Computed values

[PET-OMat-S (machine-learned potential)] Sc2AsS (P6_3/mmc) (remark: without LO-TO splitting): ω_max(Γ) = 274 cm^-1
[DFT-PBEsol] Au3In (P4/mmm) (remark: without LO-TO splitting): ω_max(Γ) = 160 cm^-1
[DFT-HSE06] L21 NbCo2Al, +0.8% biaxial strain in the (001) plane (remark: without LO-TO splitting): ω_max(Γ) = 315 cm^-1
[DFT-PBEsol] Ti2BN (Cmcm), +0.75% shear strain between [100] and [010] (remark: without LO-TO splitting): ω_max(Γ) = 843 cm^-1
[PET-OMat-S+D3(BJ) (machine-learned potential)] HfSn4S3Se7 (P3m1) (remark: without LO-TO splitting): ω_max(Γ) = 318 cm^-1
[HISS] Y2ZnFe3 (R-3m) (remark: doubtful; without LO-TO splitting): ω_max(Γ) = 212 cm^-1
[DFT-r2SCAN] KLuSe2 (P-3m1), -2% biaxial strain in the (10-10) plane (remark: without LO-TO splitting): ω_max(Γ) = 188 cm^-1
[DFT-r2SCAN] TaRu5Si4 (P4/mmm) (remark: without LO-TO splitting): ω_max(Γ) = 457 cm^-1